Computed values

According to TASK, an N vacancy near the interface of SiO2 on GaN(1-100) (3.4 Å into the GaN from interface 2, at a site bonded to 4 Ga) (remark: one site in one model; the same calculation in HSE06 missed its lab check) has a +3/+1 trap level above the GaN valence band edge of 0.09 eV, a +1/0 trap level above the GaN valence band edge of 2.51 eV and a 0/-1 trap level above the GaN valence band edge of 2.63 eV.
According to TASK, V_O near the Al₂O₃/GaN(0001) interface (Ga-face (0001) GaN/a-Al₂O₃ interface 1, site 3.6 Å into the Al₂O₃, bonded to 3 Al) (remark: one site in one model; a metastable level in HSE06; the same calculation in HSE06 missed its lab check) has a +1/0 trap level above the GaN valence band edge of 2.34 eV.
At the r²SCAN level, an interstitial H atom near the interface of Al₀.₂₅Ga₀.₇₅N strained in-plane to GaN(0001) (2.7 Å from interface 1 on the GaN side, Ga-polar GaN(0001)/Al₀.₂₅Ga₀.₇₅N, bound to 1 N in the +1 charge state and 3 Ga in the -1 state) (remark: one site in one model; its depth differs with its charge; the same calculation in HSE06 missed its lab check) shows a +1/-1 trap level above the GaN valence band edge of 2.26 eV.
According to TASK, V_N near the Si₃N₄/GaN interface on the polar faces of GaN (N-face (0001̄) GaN/a-Si₃N₄ interface 2, site 4.0 Å into the Si₃N₄, bonded to 3 Si) (remark: one site in one model; a metastable level in HSE06; the same calculation in HSE06 missed its lab check) has a +2/+1 trap level above the GaN valence band edge of 0.77 eV.
According to r²SCAN, an N dangling bond (backed by three Ga) with O in place of the N near the interface of Al2SiO5 on GaN(0001) (1.2 Å deep in GaN, interface 2, N-face (0001̄) GaN/Al₂SiO₅) (remark: one site in one model; the same calculation in HSE06 missed its lab check) has a +1/0 trap level above the GaN valence band edge of 0.32 eV.